Calculated properties

outward hopping of atomic O at the Ti(0001) facet (oxygen at 1.9 atoms per nm², moving from its lowest energy minimum at depths of 2.15 to 4.3 Å to its lowest at depths up to 2.15 Å) was studied in rev-vdW-DF2 (remark: this method missed its lab check; magnetic, but relaxed without spin; a lower route may have been missed), where its overall barrier height excluding zero-point energy equals 2.14 eV, its zero-point energy (ZPE) contribution to the activation barrier equals -0.03 eV and its pre-exponential factor at 300 °C equals 8.2e+12 s⁻¹.
Within r2SCAN+rVV10, the ligand transfer F* + HBr → Br* + HF, which hands Br to a top In atom (originally bonded to 3 O and 3 F) on F-terminated bixbyite In2O3(111) (3.4 F nm⁻²) (1.78 nm² slab cell) (remark: this method missed its lab check on barriers; a barrierless path may exist; a more strongly bound state lies off this path; the reagent may bind far more strongly at the surface's O) is found to have an overall barrier including desorption (largest rise from any state to a later one) of 0.65 eV.
Within RPBE//r2SCAN+rVV10, the reaction O-In(acac)2* + H2O → O-In(OH)(acac)* + Hacac (co-reactant's ligand exchange; following O-H* + In(acac)3 → O-In(acac)2* + Hacac; the grafted In is bonded to one O and one OH of the surface) on (101)-oriented alpha-cristobalite SiO2 with a silanol number of 4.9 OH/nm2 (all single silanols) (A_cell = 1.63 nm²) (remark: r2SCAN+rVV10 missed its lab check on barriers; a higher saddle may lie on the way; a lower path may exist; the path ends above the lowest product, and the step's own rise may be far lower) is found to have an overall energy barrier including desorption (largest rise from any state to a subsequent one) of 0.63 eV.
Within BEEF-vdW on rescaled rev-vdW-DF2 geometries, O diffusion into the Ru(10-10) surface (7 O adatoms per cell (10.1 per nm²), the least tightly bound one going from its lowest-energy adsorbed state to its lowest-energy absorbed state up to 2.15 Å deep, the rest staying on the surface) (remark: not checked against measurements; a lower route may have been missed; the saddle leads to a state with another adatom moved) is found to have an overall barrier height excluding zero-point energy of 2.65 eV.
Cl migration (inward) at TaSi2(10-12) (Si termination) (1.0 Cl/nm², most stable surface site → most stable subsurface site within the top 2.15 Å) was studied in rev-vdW-DF2 (remark: not checked against measurements; a host atom moved far off its site; the saddle leads to a state with a displaced host atom), where its overall barrier height excluding zero-point energy equals 6.80 eV, its zero-point energy (ZPE) contribution to the activation barrier equals 0 eV and its pre-exponential factor at 300 °C equals 2.6e+12 s⁻¹.
The reaction O-H* + Ti(OiPr)4 → O-Ti(OiPr)3* + iPrOH (first ligand exchange) on hydroxylated monoclinic ZrO2(-111) with 2.3 singly coordinated (terminal) OH, 2.3 bridging OH and 2.3 H2O per nm² (in-plane supercell area 1.33 nm²) was studied in rev-vdW-DF2//r2SCAN+rVV10 (remark: r2SCAN+rVV10 missed its lab check on barriers; the path ends above the lowest product, and the step's own rise may be far lower), where its overall energy barrier including desorption (largest rise from any state to a later one) equals 1.29 eV.
outward diffusion of O at the Pd(111) surface (the most weakly bound atom of an adsorbed layer of 5.0 O atoms/nm² (3 per cell), with the others left on the surface, from its most stable site up to 2.15 Å deep to that on the surface) was studied in r2SCAN+rVV10 on rescaled rev-vdW-DF2 geometries (remark: not checked against measurements), where its overall barrier height excluding zero-point energy equals 0.20 eV.
The ligand transfer F* + Ga(CH3)3 → CH3* + GaF(CH3)2, which hands CH3 to a top Li atom (originally bonded to 5 F) on LiF surface with (100) orientation (1.18 nm² slab cell) was studied in r2SCAN+rVV10 (remark: this method missed its lab check on barriers; a higher saddle may lie on the way; no saddle was found; the ligand ends on another atom), where its overall barrier including desorption (largest rise from any state to a later one) equals 3.03 eV.
The ligand transfer F* + Al(CH3)3 → CH3* + AlF(CH3)2, which hands CH3 to a top Zr atom (originally bonded to 6 F) on (-111) face of β-ZrF4 (1.80 nm² slab cell) was studied in RPBE//r2SCAN+rVV10 (remark: r2SCAN+rVV10 missed its lab check on barriers; a higher saddle may lie on the way; a lower path may exist; a more strongly bound state lies off this path), where its overall barrier including desorption (largest rise from any state to a later one) equals 0.75 eV.
The etch step *TaO + *Cl → TaOCl(g) (the Ta is an adatom, and takes Cl from the terrace) on Ta(110) with 4.9×10¹⁴ Cl/cm² on its terrace (1.23 nm² slab cell) was studied in RPBE//r2SCAN+rVV10 (remark: not checked against measurements; a higher saddle may lie on the way; its electronic state is in doubt; other bonds change too; the open-shell product is less sure), where its overall barrier including desorption (largest rise from any state to a later one) equals 4.06 eV.
The etch step (*Si)2(*SiH)Si• + CCl4(g) → (*Si)2(*SiH)SiCl + CCl3(g) (the dangling bond taking Cl from CCl4) on H-terminated Si(100)-(2×1) (one H per dimer atom) (A_cell = 1.18 nm²) was studied in HSE06-D3(BJ)//r2SCAN+rVV10 (remark: this method missed its lab check on barriers; no saddle was found; semilocal DFT tends to lower or remove radicals' barriers; the barrier from the intact adsorbed state is unknown), where its overall energy barrier (largest increase from any state to a subsequent one, including desorption) equals 0.26 eV.
Within ωB97M-V//r2SCAN+rVV10, the reaction OH* + NH3 → NH2* + H2O (surface group's replacement) on hydroxylated h-La2O3(0001) with 10.0 OH/nm² (in-plane supercell area 1.20 nm²) (remark: not checked against measurements; a higher saddle may lie on the way; a lower path may exist; the path ends above the lowest product, and the step's own rise may be far lower; the product isn't quite the equation's; the saddle covers only a later part of the step) is found to have an overall energy barrier including desorption (largest rise from any state to a later one) of 2.29 eV.
outdiffusion of atomic hydrogen at the cobalt/silicon-terminated CoSi2(110) surface (H_sub → H_ads between lowest-energy sites, starting depth ≤ 2.15 Å, weakest-bound of 8 adatoms per cell (9.9 nm⁻²), the rest coadsorbed) was studied in rev-vdW-DF2 (remark: not checked against measurements; the saddle leads to a state with another adatom moved), where its overall barrier height excluding zero-point energy equals 0.08 eV.
Within BEEF-vdW on rescaled rev-vdW-DF2 geometries, outward diffusion of H at the Ni/Si-terminated NiSi(010) surface (axes b < a < c, the most weakly bound atom of an adsorbed layer of 10.4 H atoms/nm² (6 per cell), with the others left on the surface, from its most stable site up to 2.15 Å deep to that on the surface) (remark: not checked against measurements) is found to have an overall barrier height excluding zero-point energy of 0.18 eV.
The reaction OH* + N2H4 → NHNH2* + H2O (surface group's replacement) on hydroxyl-terminated β-Ga2O3(010), 5.8 terminal OH and 5.8 bridging OH per nm² (in-plane supercell area 1.37 nm²) was studied in ωB97M-V//r2SCAN+rVV10 (remark: not checked against measurements; the barrier may be largely the molecule's release from another site; the path ends above the lowest product, and the step's own rise may be far lower), where its overall energy barrier including desorption (largest rise from any state to a later one) equals 2.12 eV.
outward O diffusion at stepped Ir(211) (O_sub → O_ads between lowest-energy sites, starting depth ≤ 2.15 Å, weakest-bound of 11 adatoms per cell (15.1 nm⁻²), the rest coadsorbed) was studied in rev-vdW-DF2 (remark: not checked against measurements), where its overall barrier height excluding zero-point energy equals 2.36 eV, its zero-point energy (ZPE) contribution to the activation barrier equals -0.04 eV and its pre-exponential factor at 300 °C equals 9.9e+12 s⁻¹.
Within BEEF-vdW on rescaled rev-vdW-DF2 geometries, outward hopping of atomic F at the W(100) facet (1.2 at./nm² of F, subsurface-to-surface migration between the most stable sites, starting depth up to 2.15 Å) (remark: not checked against measurements) is found to have an overall barrier height excluding zero-point energy of 0.34 eV.
Within RPBE//r2SCAN+rVV10, the reaction O-H* + SiH3(NiPr2) → O-SiH3* + HNiPr2 (first ligand exchange) on hydroxylated wurtzite ZnO(0001), with 5.6 bridging OH per nm² (1.08 nm² cell) (remark: r2SCAN+rVV10 missed its lab check on barriers; a barrierless path may exist; a higher saddle may lie on the way; other bonds change too; the path ends above the lowest product, and the step's own rise may be far lower; the polar slab has an unscreened field) is found to have an overall energy barrier including desorption (largest rise from any state to a later one) of 0.48 eV.
Within rev-vdW-DF2//r2SCAN+rVV10, the reaction O-H* + Hf(NMe2)4 → O-Hf(NMe2)3* + HNMe2 (first ligand exchange) on hydroxylated HfO2(-111) of the monoclinic phase, with 2.3 terminal and 2.3 bridging OH groups and 2.3 H2O per nm² (A_cell = 1.31 nm²) (remark: r2SCAN+rVV10 missed its lab check on barriers; a barrierless path may exist; the path ends above the lowest product, and the step's own rise may be far lower) is found to have an overall energy barrier including desorption (largest rise from any state to a subsequent one) of 0.44 eV.
Within r2SCAN+rVV10, the ligand transfer F* + SiCl2(CH3)2 → Cl* + SiFCl(CH3)2, which hands Cl to a top Hf atom (originally bonded to 6 F) on amorphous-state HfF4 (1.39 nm² slab cell) (remark: this method missed its lab check on barriers; a more strongly bound state lies off this path; one site of one small amorphous model) is found to have an overall barrier including desorption (largest rise from any state to a later one) of 0.75 eV.
Within r2SCAN+rVV10 on rescaled rev-vdW-DF2 geometries, outward diffusion of O at the Si/Ti-terminated C54-TiSi2(131) surface (axes a < b < c, the most weakly bound atom of an adsorbed layer of 9.5 O atoms/nm² (7 per cell), with the others left on the surface, from its most stable site up to 2.15 Å deep to that on the surface) (remark: not checked against measurements) is found to have an overall barrier height excluding zero-point energy of 0.79 eV.
Within RPBE on rescaled rev-vdW-DF2 geometries, outward hopping of atomic F at the Mo(111) facet (fluorine at 1.9 atoms per nm², moving from its lowest energy minimum at depths of 2.15 to 4.3 Å to its lowest at depths up to 2.15 Å) (remark: not checked against measurements) is found to have an overall barrier height excluding zero-point energy of 0.33 eV.
Within rev-vdW-DF2//r2SCAN+rVV10, the etch step (*N)2(*NH)SiH + HF(g) + NH3(g) → (*N)(*NH)SiHF + *NH + NH3(g) (HF breaking the Si-N back bond (to *N), with NH3 as the proton's relay) on β-Si3N4(0001) with 6.0 Si-H and 6.0 NH per nm² (1.50 nm² cell) (remark: r2SCAN+rVV10 missed its lab check on barriers; a better way to the gas may need less) is found to have an overall energy barrier (largest increase from any state to a subsequent one, including desorption) of 1.19 eV.
B migration (inward) at NiAl(100) (Al termination) (1.5 B atoms/nm², from the lowest-energy site within 2.15 Å below the surface to the lowest-energy site at a depth of 2.15–4.3 Å) was studied in RPBE on rescaled rev-vdW-DF2 geometries (remark: not checked against measurements; a host atom moved far off its site; metastable, as a structure with a displaced host atom lies lower; run without spin, though it may be magnetic; a lower route may have been missed), where its overall barrier height excluding zero-point energy equals 0.84 eV.
Within rev-vdW-DF2//r2SCAN+rVV10, the ligand transfer F* + HCl → Cl* + HF, which hands Cl to the added Zn atom (originally bonded to 5 F) on (110) surface of ZnF2 with one extra ZnF2 unit (1.65 nm² slab cell) (remark: r2SCAN+rVV10 missed its lab check on barriers; a more strongly bound state lies off this path; the product has a lower form) is found to have an overall barrier including desorption (largest rise from any state to a later one) of 0.67 eV.
Within RPBE//r2SCAN+rVV10, the etch step *OH + *OH → *O + H2O(g) (H2O forming from OH and a neighbouring OH; once the site has reacted with 2 HBr) on bare NiO(100) (1.38 nm² cell) (remark: not checked against measurements; a higher saddle may lie on the way; includes a rearrangement after desorption; no Hubbard U; the initial surface may have a lower form) is found to have an overall barrier including desorption (largest rise from any state to a later one) of 0.83 eV.
Within RPBE//r2SCAN+rVV10, the ligand transfer F* + AlCl(CH3)2 → Cl* + AlF(CH3)2, which hands Cl to a top La atom (originally bonded to 9 F; already with 2 Cl in place of as many F) on LaF3 surface with (0001) orientation (1.33 nm² slab cell) (remark: r2SCAN+rVV10 missed its lab check on barriers; a higher saddle may lie on the way; a lower path may exist; a more strongly bound state lies off this path; the saddle may be that of another motion) is found to have an overall barrier including desorption (largest rise from any state to a later one) of 0.65 eV.
Within RPBE on rescaled rev-vdW-DF2 geometries, outward hopping of atomic S at the Nb(110) facet (sulfur at 1.6 atoms per nm², moving from its lowest energy minimum at depths of 2.15 to 4.3 Å to its lowest at depths up to 2.15 Å) (remark: not checked against measurements) is found to have an overall barrier height excluding zero-point energy of 1.58 eV.